Task: estimate the r²SCAN+rVV10 result for a surface N atom (bonded to H and Si, and to Si of the adsorbate; donating an H bond to N; level with the adsorbate-free surface's top heavy atom) beside the adsorbed product of the step N-H* + Si2Cl6 → N-Si(SiCl3)Cl2* + HCl (SiCl3 = trichlorosilyl) on β-Si3N4(0001) (6.0 NH2/nm², 6.0 NH/nm²) (coverage 0.67 × 10¹⁴ cm⁻²) (remark: the product may have lower forms).
Answer: d_N-H 1.04 angstrom, d_N-Si 1.75 angstrom, length of the N-Si bond to the adsorbed species 1.67 angstrom and H-bond distance between its own H and the accepting N atom 1.82 angstrom

Q: What does r²SCAN+rVV10 give for a surface N atom (bonded to 2 H and Al, and to Al of the adsorbate; donating 2 H bonds to N; level with the adsorbate-free surface's top heavy atom) beside the adsorbed product of the step N-H* + AlCl3 → N-AlCl2* + HCl on AlN(10-10) fully covered with Al-NH2 and N-H groups (one NH2 per top Al, one H per top N) (coverage 1.08 × 10¹⁴ cm⁻²) (remark: the product may have lower forms)?
A: The d_N-H is 1.03 angstrom, the d_N-Al is 1.89 angstrom, the length of the N-Al bond to the adsorbed species is 1.90 angstrom and the shortest H···acceptor distance for H-bonds donated to N is 2.13 angstrom.

Task: estimate the r²SCAN+rVV10 result for an N atom (in C8H26N4Zr; bonded to H, 2 C and Zr; donating an H bond to O) of reacted Zr(NMe2)4 (turned into C8H26N4Zr (with H2 from the slab, on O)) on silanol-terminated SiO2 (α-cristobalite, (101) face) with 4.9 single ≡Si–OH sites per nm² (coverage 0.61 × 10¹⁴ cm⁻²) (remark: other products may be lower).
Answer: d_N-H 1.07 angstrom, d_N-C 1.47 angstrom, d_N-Zr 2.34 angstrom, H-bond distance between its own H and the accepting O atom 1.57 angstrom and z − z(top heavy atom of the adsorbate-free surface) 1.6 angstrom

Task: estimate the r²SCAN+rVV10 result for an N atom (bonded to 2 H and N, and to Ru of the surface) of intact adsorbed N2H4 on Ru(0001), with a quarter layer of O in hcp hollows (2×2) (coverage 0.99 per nm²).
Answer: d_N-H 1.02 angstrom, length of the N–N bond 1.45 angstrom, length of the N-Ru bond to the substrate 2.18 angstrom and z − z(top heavy atom of the adsorbate-free surface) 1.0 angstrom

Q: What does r²SCAN+rVV10 give for an N atom (in C6H19AlN3; bonded to H, 2 C and Al) of reacted Al(NMe2)3 (turned into C6H19AlN3 (with H from the slab, on Si)) on Si(100)-(2×1) with two H atoms per dimer, one at each end (coverage 0.85 × 10¹⁴ cm⁻²) (remark: other products may be lower)?
A: The d_N-H is 1.02 angstrom, the d_N-C is 1.48 angstrom, the d_N-Al is 2.02 angstrom and the z − z(top heavy atom of the adsorbate-free surface) is 3.0 angstrom.

Task: estimate the r²SCAN+rVV10 result for an N atom (bonded to 2 H and N, and to Hf of the surface) of intact adsorbed N2H4 on a-HfO2 (6.7 OH/nm²) (coverage 0.84 × 10¹⁴ cm⁻²) (remark: one small patch, and a learned potential made the glass).
Answer: d_N-H 1.02 angstrom, length of the N–N bond 1.44 angstrom, length of the N-Hf bond to the substrate 2.48 angstrom and z − z(top heavy atom of the adsorbate-free surface) -1.3 angstrom

Q: What does r²SCAN+rVV10 give for an N atom (bonded to 2 H, and to 2 Ir of the surface) of intact adsorbed NH2 on Ir(111)-(2×2) with 0.25 ML of O in fcc sites (coverage 0.98 × 10¹⁴ cm⁻²)?
A: The d_N-H is 1.02 angstrom, the shortest N–Ir_surf bond distance is 2.05 angstrom, the longest N–Ir bond length to the surface is 2.11 angstrom and the z − z(top heavy atom of the adsorbate-free surface) is 0.5 angstrom.

Task: estimate the r²SCAN+rVV10 result for an N atom (in C12H33HfN4; bonded to H, 2 C and Hf; donating an H bond to O) of reacted Hf(NEtMe)4 (turned into C12H33HfN4 (with H from the slab, on O)) on a-Al2O3 (7.2 OH/nm²) (coverage 0.45 × 10¹⁴ cm⁻²) (remark: one small patch, and a learned potential made the glass; the surface is metastable, as it has a lower form; other products may be lower).
Answer: d_N-H 1.04 angstrom, d_N-C 1.48 angstrom, d_N-Hf 2.33 angstrom, H-bond distance between its own H and the accepting O atom 1.81 angstrom and z − z(top heavy atom of the adsorbate-free surface) 0.3 angstrom

Task: estimate the r²SCAN+rVV10 result for an N atom (bonded to 2 H and N, and to Cu of the surface; one of 2 alike) of intact adsorbed N2H4 on clean Cu(111) (coverage 1.14 × 10¹⁴ cm⁻²).
Answer: d_N-H 1.02 angstrom, length of the N–N bond 1.45 angstrom, length of the N-Cu bond to the substrate 2.15 angstrom and z − z(top heavy atom of the adsorbate-free surface) 2.1 angstrom

Task: estimate the r²SCAN+rVV10 result for an N atom (bonded to H and 2 C) of intact adsorbed imidazole on Mo(110), with half a layer of O in threefold hollows (2×1) (coverage 0.89 per nm²) (remark: at best metastable, as a reacted form is lower).
Answer: d_N-H 1.01 angstrom, shortest N–C bond length 1.34 angstrom, maximum N–C bond length 1.37 angstrom and z − z(top heavy atom of the adsorbate-free surface) 2.7 angstrom

Q: What does r²SCAN+rVV10 give for an N atom (bonded to H, C and Si, and to Si of the surface) of intact adsorbed SiH2(NHtBu)2 on bare CoSi2(111), ending in a Si-Co-Si trilayer (coverage 0.91 per nm²) (remark: at best metastable, as a reacted form is lower)?
A: The d_N-H is 1.03 angstrom, the d_N-C is 1.55 angstrom, the d_N-Si is 1.83 angstrom, the length of the N-Si bond to the substrate is 2.11 angstrom and the z − z(top heavy atom of the adsorbate-free surface) is 2.3 angstrom.

Task: estimate the r²SCAN+rVV10 result for an N atom (in C6H16N, which has no bond to the surface; bonded to H and 3 C; donating an H bond to O) of reacted NEt3 (turned into C6H16N (with H from the slab, with no bond to the surface)) on TiN(111), with a full layer of O in the places of the next N, and H on one O in three (coverage 1.08 per nm²) (remark: an idealized termination; other products may be lower).
Answer: d_N-H 1.10 angstrom, d_N-C 1.50 angstrom, H-bond distance between its own H and the accepting O atom 1.47 angstrom and z − z(top heavy atom of the adsorbate-free surface) 2.5 angstrom

Task: estimate the r²SCAN+rVV10 result for an N atom (bonded to 3 H, and to Ru of the surface) of intact adsorbed NH3 on pristine RuAl(110) (coverage 1.00 × 10¹⁴ cm⁻²).
Answer: d_N-H 1.01 angstrom, length of the N-Ru bond to the substrate 2.22 angstrom and z − z(top heavy atom of the adsorbate-free surface) 2.4 angstrom